Task: estimate the HSE06 on r²SCAN+rVV10 geometries result for a PtSe2/CuGaP2Se6 heterostructure (monolayer on polar monolayer) (√3×√3 matched to 1×1, rotated by 30°, polar layer strained for commensurability, going from polar dipole away from PtSe2 to polar dipole toward it) (remark: not checked against measurements).
Answer: change in the valence band discontinuity ΔEv (PtSe2 minus polar layer) -0.326 eV, change in conduction band offset (PtSe2 CBM minus polar-layer CBM) -0.513 eV and change in the interlayer electrostatic potential offset (mean over PtSe2 atoms minus mean over polar-layer atoms) 0.421 V

Task: estimate the HSE06 on r²SCAN+rVV10 geometries result for monolayer GaSe-type AlSe on a polar monolayer of CuInP2Se6 (√3×√3 on 1×1 cells, rotated by 30°, the polar layer strained to fit, as the polar layer's dipole switches from away from GaSe-type AlSe to toward it) (remark: not checked against measurements).
Answer: change in the valence band offset (GaSe-type AlSe's edge minus the polar layer's) -0.316 eV, change in the conduction band offset (GaSe-type AlSe's edge minus the polar layer's) -0.486 eV and change in the mean electrostatic potential at GaSe-type AlSe's atoms relative to the polar layer's 0.339 V

Task: estimate the rev-vdW-DF2 with spin-orbit coupling result for a ZrS2/CuGaP2Se6 heterostructure (monolayer on polar monolayer) (√3×√3 matched to 1×1, rotated by 30°, polar layer strained for commensurability, going from polar dipole away from ZrS2 to polar dipole toward it) (remark: not checked against measurements).
Answer: change in the valence band discontinuity ΔEv (ZrS2 minus polar layer) -0.235 eV, change in conduction band offset (ZrS2 CBM minus polar-layer CBM) -0.290 eV and change in the interlayer electrostatic potential offset (mean over ZrS2 atoms minus mean over polar-layer atoms) 0.250 V